Formula, System, Theory, Remark, Migration energy of the substitutional cobalt–copper vacancy complex along [-101] [eV], Migration energy of the substitutional cobalt–copper vacancy complex along [1-21] [eV], Barrier to cobalt migration by an interstitial or interstitialcy mechanism along [-101] [eV], Barrier to cobalt migration by an interstitial or interstitialcy mechanism along [1-21] [eV]
"Co transport along the coincidence interface of Cu(111) with α-Al2O3(0001), Al-terminated", "13:4 surface unit cells, twist angle 13.9°, in-plane strain in Al2O3 of -4.2% and -4.2%", r2SCAN meta-GGA, this method missed its lab check; an idealized interface; the cell's two interfaces act on each other across the thin layer, 1.68, 1.68, 1.20, 1.20